Calculated properties

the study of adsorption in HSE06+D4 (starting from r2SCAN+rVV10's structures) predicts that a (10-10)-oriented surface of KSnSb (P63mc, No. 186) has an E_ads of CO (HSE06+D4) of -0.24 eV.
HSEsol gives Y7CdIn8Te16 (R-3m) a ρ_calc of 5.99 g/cm3 and a formation energy ΔEcp relative to the most competing phases of 48 meV/atom.
the study of adsorption in HSE06+D4 (starting from r2SCAN's structures) predicts that a (51-1)-oriented surface of Pd8Bi2Sb (C2/m, No. 12) has a ΔE_ads of S (HSE06-D4) of -1.529 eV.
DFT (r2SCAN) predicts that Mg7RuBe8Si16P32 (P1, No. 1) has a shear modulus of 38 GPa and an elastic modulus (E) of 100 GPa.
DFT (r2SCAN) predicts that Bi3AsTe6 (Pm, No. 6) has a calculated band-gap energy of 0.7 eV.
DFT (r2SCAN) predicts that a (111)-oriented surface of Sc3ZnO (Pm-3m, No. 221) has a WF of 4.1 eV.
r2SCAN+rVV10 gives Ge2Te2Se (Fdd2, No. 43) a ρ_calc of 4.88 g/cm3, a formation energy ΔEcp relative to the most competing phases of 8 meV/atom and an E_coh of 3.29 eV atom⁻¹.
DFT (r2SCAN) gives ordered AcCd0.5Zn0.5 (Fm-3m, No. 225) a ρ_calc of 8.23 g/cm3, a formation energy ΔEcp relative to the most competing phases of 17 meV/atom, an E_coh of 2.69 eV atom⁻¹ and a density of states at the Fermi level of 0.98 per eV per atom.
hybrid DFT (HSE06) gives B2AsP (I-42d) a calculated band-gap energy of 1.9 eV.
r2SCAN+rVV10 predicts that a (110)-oriented surface of AsN9 (P21/c, No. 14) has a specific surface energy of 0.1 J m-2.
hybrid DFT (HSE06) gives TaNbO2N2 (C2/m, No. 12) a calculated Eg^dir of 3.14 eV and a bandgap calculated with spin–orbit coupling (SOC) of 3.05 eV.
DFT (r2SCAN) predicts that a (10-14)-oriented surface of ilmenite NiTiO3 (R-3, No. 148) has a specific surface energy of 1.1 J m-2.